DFT results

Cu5Ga (R32) by DFT-r2SCAN => CIE L* 89, a* coordinate in CIELAB color space 3, CIELAB b* 12, CIELAB chroma C* 12
HfSc3P4 (Cmmm, #65) by DFT-r2SCAN => CIE L* 69, a* coordinate in CIELAB color space -3, CIELAB b* -3, CIELAB chroma C* 4
AuMgO2 (Cmmm, #65) by DFT-r2SCAN => CIE L* 55, a* coordinate in CIELAB color space 0.00, CIELAB b* -3, CIELAB chroma C* 3
Tl3Rb3As2 (Cmcm, #63) by r2SCAN+rVV10 => CIE L* 65, a* coordinate in CIELAB color space 1, CIELAB b* -6, CIELAB chroma C* 7
InRuNi2Sc4 (R-3m, #166) by DFT-r2SCAN => CIE L* 71, a* coordinate in CIELAB color space -4, CIELAB b* -1, CIELAB chroma C* 4
CuPtSr2 (R3m, #160) by r2SCAN+rVV10 => CIE L* 69, a* coordinate in CIELAB color space 5, CIELAB b* 6, CIELAB chroma C* 8
Al2InY2 (P4/mbm, #127) by DFT-r2SCAN => CIE L* 78, a* coordinate in CIELAB color space -2, CIELAB b* 3, CIELAB chroma C* 3
Ir3Rh3Ti2 (Pmmm, #47) by DFT-r2SCAN => CIE L* 84, a* coordinate in CIELAB color space -1, CIELAB b* -2, CIELAB chroma C* 2
Ir6Y2B (Fm-3m, #225) by DFT-r2SCAN => CIE L* 74, a* coordinate in CIELAB color space 5, CIELAB b* -8, CIELAB chroma C* 10
AgCu3Sr2Ge4 (P-4m2, #115) by DFT-r2SCAN => CIE L* 82, a* coordinate in CIELAB color space -3, CIELAB b* 33, CIELAB chroma C* 33
AgAu7Ga2Sb2 (I4/mmm) by DFT-r2SCAN => CIE L* 91, a* coordinate in CIELAB color space -2, CIELAB b* 6, CIELAB chroma C* 7
SrYIn (I4/mmm) by DFT-r2SCAN => CIE L* 80, a* coordinate in CIELAB color space 0.00, CIELAB b* 13, CIELAB chroma C* 13
ZrYLa2P4 (P2/m, #10) by DFT-r2SCAN => CIE L* 68, a* coordinate in CIELAB color space -1, CIELAB b* 0.00, CIELAB chroma C* 1
Zn4Y3Sr (P4/mmm, #123) by DFT-r2SCAN => CIE L* 76, a* coordinate in CIELAB color space 0.00, CIELAB b* 0.00, CIELAB chroma C* 0.00
Zn6PdCa2 (P-3m1, #164) by DFT-r2SCAN => CIE L* 91, a* coordinate in CIELAB color space -3, CIELAB b* 5, CIELAB chroma C* 6
WMoCr (I4mm) by DFT-r2SCAN => CIE L* 82, a* coordinate in CIELAB color space -1, CIELAB b* 0.00, CIELAB chroma C* 1
ZnIn2Ga (P4/mmm) by DFT-r2SCAN => CIE L* 97, a* coordinate in CIELAB color space 0.00, CIELAB b* 0.00, CIELAB chroma C* 0.00
CaYGaGe (Amm2) by DFT-r2SCAN => CIE L* 70, a* coordinate in CIELAB color space 3, CIELAB b* -4, CIELAB chroma C* 5
TiPd2Cu (P4/mmm) by DFT-r2SCAN => CIE L* 77, a* coordinate in CIELAB color space 5, CIELAB b* -2, CIELAB chroma C* 5
Zn11MgLa (C2/m, #12) by DFT-r2SCAN => CIE L* 89, a* coordinate in CIELAB color space -2, CIELAB b* 2, CIELAB chroma C* 2
Ga3Ir2Ca (Cmcm, #63) by DFT-r2SCAN => CIE L* 78, a* coordinate in CIELAB color space 0.00, CIELAB b* 12, CIELAB chroma C* 12
CoAuSb2 (P-3m1) by DFT-r2SCAN => CIE L* 78, a* coordinate in CIELAB color space 3, CIELAB b* 2, CIELAB chroma C* 4
orthorhombic chromium monoboride by DFT-r2SCAN => CIE L* 77, a* coordinate in CIELAB color space 4, CIELAB b* 6, CIELAB chroma C* 7
AlGa4In (C2/m, #12) by DFT-r2SCAN => CIE L* 94, a* coordinate in CIELAB color space 0.00, CIELAB b* -1, CIELAB chroma C* 1